First-principles data

## Ta₂B (No. 140)
r2SCAN results
bulk modulus K: 261 GPa

## ZnBeS2 (Pmc21)
r2SCAN results
theoretical density: 3.41 g/cm³
E_compound − E_competing phases: 26 meV/atom
cohesive energy of the solid: 3.87 eV atom⁻¹

## SrLaCuSe3 (Pnma)
a learned potential, on slabs that it relaxed and DFT didn't results
area-weighted surface energy of the Wulff shape (MLIP-relaxed slabs, no DFT relaxation): 0.66 J m-2
Wulff area fraction of the main facet family from slabs relaxed with a machine-learning potential but not with DFT: 40 %
flatness of the equilibrium crystal shape from slabs relaxed with a machine-learning potential rather than DFT: 1.24
equilibrium morphology elongation (slabs optimised with an ML potential, not with DFT): 1.04
equilibrium morphology sphericity (slabs optimised by ML potential, not by DFT): 0.91

## CoGe4O10 (P42/mnm)
r²SCAN+U results
theoretical density: 6.14 g/cm³
E_compound − E_competing phases: 41 meV/atom

## GaInLi₂Te₄ (No. 82), (1 0 1) surface
r²SCAN+rVV10 results
E_surf: 0.45 J m-2

## ZnCu₂Sc₃N (No. 227)
PBEsol results
computed Eg: 0.00 eV

## Nb₂Zr₂C₃ (No. 12)
r2SCAN results
heat of formation: -0.84 eV atom⁻¹

## BiRu₄Hf₃ (No. 229)
r²SCAN+rVV10 results
remark: the magnetic order is undecided
largest atom-resolved magnetic moment: 0.22 Bohr magnetons
saturation magnetic polarisation Js: 0.06 T
Fermi-level spin polarization magnitude: 32 %
FM stabilisation energy against the most favourable competing order: 2 meV per magnetic atom

## Mo₄CdHgCa₂O₁₆ (No. 81)
r²SCAN+rVV10 results
mean atomic volume: 12.6 A^3/atom

## Ni₄ZrGe₂ (No. 136), (1 0 1) surface, non-spin-polarized
LDA results
work function Φ: 4.21 eV

## ZrHfO₄ (No. 14)
r2SCAN results
mean atomic volume: 13.2 A^3/atom

## TlBa2F7 (P212121)
r2SCAN results
computed Eg: 4.27 eV

## Li₂TiSnO₁₀As₂ (No. 11)
r²SCAN+rVV10 results
remark: or more
largest principal value of the conduction-band effective mass tensor: 50 mₑ

## GaCo₂Ta₂Sb (No. 122)
r²SCAN+rVV10 results
bulk modulus K: 193 GPa

## Ru₂Sr₄O₉ (No. 150)
r2SCAN results
largest atom-resolved magnetic moment: 1.42 Bohr magnetons
saturation magnetic polarisation Js: 0.00 T
FM stabilisation energy against the most favourable competing order: -32 meV per magnetic atom

## Pt4Bi3Sb5 (P-1), (001) surface
RPA, on RPBE's structures results
CO adsorption energy (RPA): -0.56 eV

## KGeTaO₅ (No. 33)
r2SCAN results
computed Eg: 4.56 eV

## AlPdSi (No. 216)
r2SCAN results
bulk modulus K: 141 GPa

## gamma-Ca₂SiO₄ (No. 62)
r2SCAN results
shear modulus of elasticity: 53 GPa
E-modulus: 135 GPa
measured: Ca2SiO4 (phase not stated): Young's modulus = 140 GPa

## V₂PbO₇ (No. 205)
r²SCAN+U results
mean atomic volume: 18.0 A^3/atom

## InKH₄ (No. 62)
DD-r²SCANH with spin-orbit coupling results
computed Eg: 7.29 eV

## Sb₇Te (No. 160), (101̄1) surface
r²SCAN+rVV10 results
E_surf: 0.39 J m-2

## PtNi₃La₄ (No. 25)
r2SCAN results
mean atomic volume: 23.4 A^3/atom

## FeK₈Sb₇S₁₆ (No. 5)
HSE06 results
computed band gap with SOC: 1.84 eV

## Nb₂InKB₄O₁₂ (No. 7)
r2SCAN results
self-trapped hole (STH) binding energy: 1.23 eV
ε_STH − ε_VBM: 2.50 eV

## Ga₂Hf₆Y₄N₅ (No. 12)
PBEsol results
theoretical density: 9.78 g/cm³
E_compound − E_competing phases: 29 meV/atom
DOS at the Fermi level: 0.44 per eV per atom

## Zn₄NiBa₄Cs₂Si₂₉ (No. 82)
r2SCAN results
mean atomic volume: 21.4 A^3/atom

## BeCu₇Ge (No. 8), (1 1 0) surface
r2SCAN results
E_surf: 1.44 J m-2

## Zn₂Pt₂NiSr₅ (No. 63), (0 2 1) surface, non-spin-polarized
r2SCAN results
E_surf: 0.54 J m-2

## Th2Ta2O9 (C2221)
r2SCAN results
heat of formation: -3.59 eV atom⁻¹

## Ti₄Pd₃SrO₁₂ (No. 204)
HSE06 results
computed smallest direct band-gap energy Eg,dir: 2.08 eV
computed band gap with SOC: 2.06 eV
theoretical density: 6.21 g/cm³
E_compound − E_competing phases: 101 meV/atom

## Ir (No. 194)
r2SCAN results
heat of formation: 0.04 eV atom⁻¹